{"compound": "amorphous HfO2 with 6.7 OH per nm²", "system": "reaction O-H* + Hf(NMe2)4 → O-Hf(NMe2)3* + HNMe2 (Hf(NMe2)4 = tetrakis(dimethylamido)hafnium) at a full inhibitor layer of CF3C2H4SH (bound by CF3C2H4SH + OH* → C3H4SF3* + H2O; 3.3 per nm²), 1.19 nm² cell", "method": "r2SCAN+rVV10", "remark": "not checked against measurements; one patch of a glass that a learned potential made", "ΔE_rxn (separated reactants → adsorbed products) [eV]": -0.54}